{"compound": "amorphous InGaZnO4 (cooled at 270 K/ps)", "system": "O atom (of a hydroxyl; neighbours In at 2.15 Å (which has 5 O), In at 2.18 Å (6 O), In at 2.43 Å (7 O); H at 0.978 Å; 0.98 Å from the defect) at interstitial H (charge +1; as a hydroxyl; nearest metals In at 2.6 Å, In at 2.7 Å, In at 2.8 Å, Ga at 2.8 Å and Zn at 2.9 Å), 1 eV broadening, energy scale calibrated to ZnO's measured peak", "method": "r2SCAN with half a core hole", "remark": "such values missed their lab check; a learned potential made the glass; includes a lasting rearrangement of the glass", "photon energy at which the O K-edge absorption cross section first reaches 0.25 Mb [eV]": 533.41, "centre of gravity of the oxygen K-edge X-ray absorption spectrum over 528–548 eV [eV]": 539.89, "O K-edge NEXAFS peak position (1st of 3) [eV]": 535.0, "energy of the 2nd of 3 maxima in the oxygen K-edge X-ray absorption spectrum [eV]": 538.4, "position of the 3rd of 3 oxygen K-edge X-ray absorption peaks [eV]": 541.4}